Calculated properties

At the r²SCAN+rVV10 level, the reaction GeH3CH3(g) → GeH2CH3* + H* (dissociative adsorption) at neighbouring atoms of two dimers in one row (bare Si and bare Si) on otherwise H-covered Si(001)-2×1 (2.36 nm² cell) shows a formed Ge-Si bond length in the final state (FS) of 2.38 Å and a formed H-Si bond length in the final state (FS) of 1.49 Å.